Simulation summary

Ca1 Nb2 O4 (Pbcm, no. 57); DFT (r2SCAN); electron DOS mass 1.82 m_e; electron effective mass in the lightest direction 0.88 m_e; electron effective mass in the heaviest direction 2.55 m_e; CB to CB+1 separation ΔE at the CBM k-point 0.36 eV; DOS effective mass md* for holes 0.74 m_e; hole effective mass in the lightest direction 0.58 m_e
TlCuZrSe3 (Cmcm); DFT (r2SCAN); electron DOS mass 1.20 m_e; electron effective mass in the lightest direction 0.27 m_e; electron effective mass in the heaviest direction 4.34 m_e; CB to CB+1 separation ΔE at the CBM k-point 0.21 eV; DOS effective mass md* for holes 1.17 m_e; hole effective mass in the lightest direction 0.23 m_e
Cd1 Li3 Sb3 Zn2 (Imm2, no. 44); DFT (r2SCAN); electron DOS mass 0.09 m_e; electron effective mass in the lightest direction 0.09 m_e; electron effective mass in the heaviest direction 0.10 m_e; CB to CB+1 separation ΔE at the CBM k-point 0.52 eV; DOS effective mass md* for holes 0.92 m_e; hole effective mass in the lightest direction 0.26 m_e
zinc phosphorus trisulfide (C2/m, no. 12); r²SCAN+rVV10; electron DOS mass 0.375 m_e; electron effective mass in the lightest direction 0.259 m_e; electron effective mass in the heaviest direction 0.855 m_e; minimum direct CB1–CB2 splitting near the CBM 1.26 eV; DOS effective mass md* for holes 1.679 m_e; hole effective mass in the lightest direction 0.52 m_e
Ag2 Al1 In1 Te4 (I-4, no. 82); r²SCAN+rVV10; electron DOS mass 0.12 m_e; electron effective mass in the lightest direction 0.12 m_e; electron effective mass in the heaviest direction 0.13 m_e; CB to CB+1 separation ΔE at the CBM k-point 1.23 eV; DOS effective mass md* for holes 0.83 m_e; hole effective mass in the lightest direction 0.52 m_e
spinel Lu2CdSe4; r²SCAN+rVV10; electron DOS mass 0.20 m_e; electron effective mass in the lightest direction 0.21 m_e; electron effective mass in the heaviest direction 0.21 m_e; CB to CB+1 separation ΔE at the CBM k-point 1.33 eV; DOS effective mass md* for holes 1.92 m_e; hole effective mass in the lightest direction 0.78 m_e
RbHg2PBr2 (P-4m2); r²SCAN+rVV10; electron DOS mass 0.21 m_e; electron effective mass in the lightest direction 0.18 m_e; electron effective mass in the heaviest direction 0.32 m_e; CB to CB+1 separation ΔE at the CBM k-point 1.51 eV; DOS effective mass md* for holes 3.33 m_e; hole effective mass in the lightest direction 0.30 m_e
Bi1 K1 Te2 (R-3m, no. 166); DFT (r2SCAN); electron DOS mass 0.27 m_e; lightest-direction me* (r2SCAN) 0.14 m_e; r²SCAN conduction-band effective mass in the heavy-mass direction 1.37 m_e; CB to CB+1 separation ΔE at the CBM k-point 0.75 eV; DOS effective mass md* for holes 8.14 m_e; hole effective mass in the lightest direction 0.96 m_e
bismuth bromide (R-3, no. 148); r²SCAN+D4; electron DOS mass 1.07 m_e; minimum energy separation to the next conduction band for states near the CBM 0.59 eV; electron effective mass in the lightest direction 0.58 m_e; electron effective mass in the heaviest direction 4.60 m_e; CB to CB+1 separation ΔE at the CBM k-point 0.84 eV; DOS effective mass md* for holes 5.36 m_e
MgGeO3 (C2/m); DFT (r2SCAN); electron DOS mass 0.38 m_e; electron effective mass in the lightest direction 0.31 m_e; electron effective mass in the heaviest direction 0.43 m_e; CB to CB+1 separation ΔE at the CBM k-point 1.99 eV; DOS effective mass md* for holes 6.23 m_e; hole effective mass in the lightest direction 3.38 m_e
I5 K1 Sn2 (I4/mcm, no. 140); r²SCAN+rVV10; electron DOS mass 0.85 m_e; electron effective mass in the lightest direction 0.21 m_e; CB to CB+1 separation ΔE at the CBM k-point 0.64 eV; DOS effective mass md* for holes 4.73 m_e; hole effective mass in the lightest direction 1.41 m_e; highest hole effective mass in any crystal direction 2.50 m_e
bismuth sulfochloride (Pnma, no. 62); DFT (r2SCAN); electron DOS mass 0.36 m_e; lightest-direction me* (r2SCAN) 0.21 m_e; electron effective mass in the heaviest direction 0.65 m_e; CB to CB+1 separation ΔE at the CBM k-point 1.14 eV; DOS effective mass md* for holes 2.12 m_e; hole effective mass in the lightest direction 1.37 m_e
Br2 Cl2 Na2 V1 (Cmmm, no. 65); r²SCAN+U+rVV10; electron DOS mass 9.42 m_e; minimum energy separation to the next conduction band for states near the CBM 0.13 eV; electron effective mass in the lightest direction 1.36 m_e; electron effective mass in the heaviest direction 47.59 m_e; CB to CB+1 separation ΔE at the CBM k-point 0.35 eV; DOS effective mass md* for holes 24.63 m_e
As1 I5 La2 Li2 (Cmmm, no. 65); r²SCAN+rVV10; electron DOS mass 0.85 m_e; electron effective mass in the lightest direction 0.18 m_e; CB to CB+1 separation ΔE at the CBM k-point 1.55 eV; DOS effective mass md* for holes 0.86 m_e; hole effective mass in the lightest direction 0.22 m_e; highest hole effective mass in any crystal direction 22.04 m_e
Cl1 Ga1 Te1 (Pnnm, no. 58); r²SCAN+rVV10; electron DOS mass 1.43 m_e; electron effective mass in the lightest direction 0.20 m_e; electron effective mass in the heaviest direction 3.71 m_e; CB to CB+1 separation ΔE at the CBM k-point 0.15 eV; DOS effective mass md* for holes 0.72 m_e; hole effective mass in the lightest direction 0.20 m_e
O6 Sr2 Te1 Zn1 (I4/m, no. 87); DFT (r2SCAN); electron DOS mass 0.35 m_e; electron effective mass in the lightest direction 0.33 m_e; electron effective mass in the heaviest direction 0.36 m_e; CB to CB+1 separation ΔE at the CBM k-point 3.79 eV; DOS effective mass md* for holes 3.58 m_e; hole effective mass in the lightest direction 1.65 m_e
Al1 O2 Tl1 (R32, no. 155); DFT (r2SCAN); electron DOS mass 3.00 m_e; electron effective mass in the lightest direction 0.43 m_e; electron effective mass in the heaviest direction 4.54 m_e; CB to CB+1 separation ΔE at the CBM k-point 1.66 eV; DOS effective mass md* for holes 1.45 m_e; hole effective mass in the lightest direction 1.03 m_e
Cu1 Hf1 Na1 S1 Se2 (Cmcm, no. 63); DFT (r2SCAN); electron DOS mass 0.84 m_e; electron effective mass in the lightest direction 0.21 m_e; electron effective mass in the heaviest direction 2.13 m_e; CB to CB+1 separation ΔE at the CBM k-point 0.22 eV; DOS effective mass md* for holes 0.93 m_e; hole effective mass in the lightest direction 0.23 m_e
Ge3 Na1 P3 (Pmc2_1, no. 26); DFT (r2SCAN); electron DOS mass 0.40 m_e; electron effective mass in the lightest direction 0.34 m_e; electron effective mass in the heaviest direction 0.50 m_e; CB to CB+1 separation ΔE at the CBM k-point 0.84 eV; DOS effective mass md* for holes 2.14 m_e; hole effective mass in the lightest direction 0.58 m_e
InGaS3 (Ama2); r²SCAN+rVV10; electron DOS mass 0.32 m_e; electron effective mass in the lightest direction 0.30 m_e; electron effective mass in the heaviest direction 0.39 m_e; CB to CB+1 separation ΔE at the CBM k-point 0.75 eV; DOS effective mass md* for holes 1.78 m_e; hole effective mass in the lightest direction 0.60 m_e
Br2 Cd1 S3 Sb2 (C2/m, no. 12); r²SCAN+D4; electron DOS mass 0.93 m_e; minimum energy separation to the next conduction band for states near the CBM 0.32 eV; electron effective mass in the lightest direction 0.16 m_e; electron effective mass in the heaviest direction 4.01 m_e; CB to CB+1 separation ΔE at the CBM k-point 0.52 eV; DOS effective mass md* for holes 3.38 m_e
Li2SiO3 (Cmc21); DFT (r2SCAN); electron DOS mass 0.56 m_e; electron effective mass in the lightest direction 0.52 m_e; electron effective mass in the heaviest direction 0.63 m_e; CB to CB+1 separation ΔE at the CBM k-point 3.50 eV; DOS effective mass md* for holes 4.79 m_e; hole effective mass in the lightest direction 2.18 m_e
As4S (Pmma); r²SCAN+rVV10; electron DOS mass 0.46 m_e; electron effective mass in the lightest direction 0.25 m_e; electron effective mass in the heaviest direction 0.31 m_e; CB to CB+1 separation ΔE at the CBM k-point 0.71 eV; DOS effective mass md* for holes 0.73 m_e; hole effective mass in the lightest direction 0.26 m_e
Au1 Lu1 O2 (R-3m, no. 166); DFT (r2SCAN); electron DOS mass 0.69 m_e; electron effective mass in the lightest direction 0.37 m_e; electron effective mass in the heaviest direction 0.97 m_e; CB to CB+1 separation ΔE at the CBM k-point 3.20 eV; DOS effective mass md* for holes 3.30 m_e; hole effective mass in the lightest direction 0.50 m_e